Crystal, Space group, System, Functional, Remark, Result
AgCrRh2, P4/mmm, keeping the MgCrRh2 lattice, r²SCAN, -, net magnetic moment μ 0.60 μB per atom
A15 V3Co, -, +3% [110] uniaxial strain, r²SCAN, -, E_strained − E_unstrained 9.313 meV per atom; σ_uniaxial (tensile > 0) 8.057 GPa
La6MoO12, R-3, -, PET-OMat-S (machine-learned potential), -, bulk modulus 120 GPa
C4H4GaI3N2, P-1, "-3.6% biaxial strain in the (010) plane, other dimensions held", r²SCAN+D4, doubtful, reciprocal of the direction-averaged inverse hole effective mass 1.665 mₑ
Sc3Y2Ga2N7, R3m, -1.2% biaxial strain in the (0001) plane, EV93, -, reciprocal of the direction-averaged inverse hole effective mass 0.633 mₑ
CdPbP2, P-4m2, -, SevenNet-l3i5 (machine-learned potential), without LO-TO splitting, top zone-centre optical mode 270 1/cm
Sn3Bi2Se3Te3, C2/m, "+3% (010) biaxial strain, out-of-plane dimension fixed", HSE, -, "near-Fermi-level density of states (DOS, window half-width ≈ 0.4 eV) 0.217 states/eV per atom"
Hf2CrIr, P4/mmm, -, LDA, doubtful: it includes the strain energy of another functional's geometry, ΔEf -0.42 eV atom⁻¹
Si2Ge3C, P3m1, -, GGA-PBEsol, -, "near-Fermi-level density of states (DOS, window half-width ≈ 0.2 eV) 0.151 states/eV per atom; arithmetic mean of the Voigt and Reuss shear moduli 46.90 GPa; Hill Young's modulus EH 119.8 GPa; elastic stiffness c11 134.2 GPa; elastic stiffness c12 57.84 GPa; elastic stiffness c13 53.75 GPa"
In5P3As2, C2, -, r²SCAN, -, average electron effective mass 0.05 mₑ
magnesium dicarbide, P42/mnm, under biaxial strain of -0.8% in the (001) plane, MGGAC, -, threshold energy for strong absorption (10 per micrometer) 5.327 eV; optical reflectance for 589 nm light 12.13 %; real part of the complex refractive index at 589 nm 2.069; imaginary refractive index (589 nm) 0.000; real part of the complex refractive index at 193 nm 2.662; imaginary refractive index (193 nm) 0.958
Hf3PbO, Cmcm, under biaxial strain of -2% in the (010) plane, r²SCAN, doubtful, E_strained − E_unstrained 8.800 meV per atom
C18H4Cl4P4S4, P-1, -, rVV10, "doubtful: the cells may differ in a second way, such as a distortion that only some of them made, so their differences needn't come from the stated change", reciprocal of the direction-averaged inverse hole effective mass 2.129 mₑ
Sr6Ga2O, Fm-3m, -, GGA-PBEsol, -, "near-Fermi-level density of states (DOS, window half-width ≈ 0.2 eV) 1.281 states/eV per atom; arithmetic mean of the Voigt and Reuss shear moduli 10.41 GPa; Hill Young's modulus EH 27.83 GPa; elastic stiffness c11 32.92 GPa; elastic stiffness c12 25.93 GPa; elastic stiffness c44 20.76 GPa"
SnSTe, I212121, -, SCAN+rVV10, -, "computed direct gap Eg,dir 0.952 eV"
CaYCo2Ga, Imm2, -, MACE-MPA-0 (machine-learned potential), -, softest optical mode frequency at q = 0 (negative if unstable) 107.3 1/cm